Computed values

| crystal | symmetry | system | functional | average O 1s screening shift [eV] |
|---|---|---|---|---|
| O2 Si1 | Im3̄m | element: O | r2SCAN | 3.83 |
| β-Bi₂O₃ | - | element: O | r2SCAN | 0.81 |